Crystal  Space group  System  Method  Remark  Result
NaTa3N5  Cmcm  holes  r²SCAN with spin–orbit coupling  The undoped crystal's own electrons and holes change the coefficient by 10 μV/K or more up to 10²¹ per cm³ at 300 K, up to 10²¹ at 600 K and up to 10²¹ at 900 K, and the second set's often at heavier doping and lower temperature too. Those values hang on the overlap, and on giving electrons and holes the same relaxation time. r2SCAN can close a real gap. HSE06 gives these bands no gap  maximum PF/τ at room temperature 0.41 ×10¹⁰ W/(m K² s); maximum PF/τ at 600 K 0.96 ×10¹⁰ W/(m K² s); maximum PF/τ at 900 K 0.85 ×10¹⁰ W/(m K² s)
chalcopyrite CdSnSb2  -  -  r²SCAN with spin–orbit coupling  The undoped crystal's own electrons and holes change the coefficient by 10 μV/K or more up to 10¹⁹ per cm³ at 300 K, up to 10¹⁹ at 600 K and up to 10²⁰ at 900 K, and the second set's often at heavier doping and lower temperature too. Those values, of which some even have their sign reversed, hang on the gap, and on giving electrons and holes the same relaxation time. r2SCAN usually makes a gap too narrow  thermoelectric power of the undoped crystal parallel to the a axis at room temperature -66 uV/K; thermoelectric power of the undoped crystal parallel to the a axis at 600 K -89 uV/K; thermoelectric power of the undoped crystal parallel to the a axis at 900 K -117 uV/K; undoped thermopower at room temperature with ∇T along c -72 uV/K; undoped thermopower at 600 K with ∇T along c -83 uV/K; undoped thermopower at 900 K with ∇T along c -106 uV/K
MgB4  Pnma  -  r²SCAN with spin–orbit coupling  The undoped crystal's own electrons and holes change the coefficient by 10 μV/K or more up to 10¹⁸ per cm³ at 600 K and up to 10¹⁹ at 900 K, and the second set's often at heavier doping and lower temperature too. Those values hang on the gap, and on giving electrons and holes the same relaxation time. r2SCAN usually makes a gap too narrow. HSE06 gives these bands a gap of 0.67 eV  relaxation-time-normalized electrical conductivity of the undoped crystal parallel to the a axis at room temperature 0.00087 ×10¹⁸ per Ω m s; relaxation-time-normalized electrical conductivity of the undoped crystal parallel to the a axis at 600 K 0.15 ×10¹⁸ per Ω m s; relaxation-time-normalized electrical conductivity of the undoped crystal parallel to the a axis at 900 K 1.0 ×10¹⁸ per Ω m s; intrinsic electrical conductivity in the b direction divided by the relaxation time at room temperature 0.00054 ×10¹⁸ per Ω m s; intrinsic electrical conductivity in the b direction divided by the relaxation time at 600 K 0.11 ×10¹⁸ per Ω m s; intrinsic electrical conductivity in the b direction divided by the relaxation time at 900 K 0.84 ×10¹⁸ per Ω m s
La4Co3MnO12  P-1  -  r²SCAN+U  -  single-axis rms displacement u_rms (La, 0 K) 0.034 Å; single-axis rms displacement u_rms (Co, 0 K) 0.036 Å; single-axis rms displacement u_rms (Mn, 0 K) 0.034 Å; single-axis rms displacement u_rms (O, 0 K) 0.058 Å